amorphous InGaZnO4 of low density (5.24 g/cm³), O atom (bonded to 2 In and 2 Zn; to 2 In and 1 Zn without the defect; 2.48 Å from the defect) at an O vacancy holding one H (charge -1; as H on metal; the missing O was bonded to 1 In, 1 Ga and 1 Zn; nearest metals In at 1.5 Å, Ga at 1.7 Å, Zn at 1.9 Å, Zn at 3.4 Å and Zn at 3.4 Å) by r2SCAN (remark: such values missed their lab check; a learned potential made the glass; metals trap two of the electrons, and in HSE06 such forms are almost never as stable as charge +1) → quadrupole coupling C_Q of ¹⁷O 3.31 MHz, field-gradient asymmetry η 0.29